DFT results

| Crystal | Space group | System | Functional | Magnetic moment [μB/atom] |
|---|---|---|---|---|
| WNi2CoO6 | R3, #146 | P = 8 GPa | LAK | 0.30 |
| Cu3Li2F6 | C2/m, #12 | - | PBEsol | 0.09 |
| Sn2CuCdO6 | R3, #146 | - | PBEsol | 0.10 |
| CuLiCsF4 | P4/mmm, #123 | - | rVV10 | 0.14 |
| PdCo5 | P-6m2 | - | LDA (VWN) | 1.42 |
| RuHfN2 | P4/mmm, #123 | - | RPBE | 0.13 |
| MnFeNi6 | P4/mmm | - | LDA | 1.17 |
| tetragonal MnCuAs | P4/nmm, #129 | - | PBEsol | 0.00 |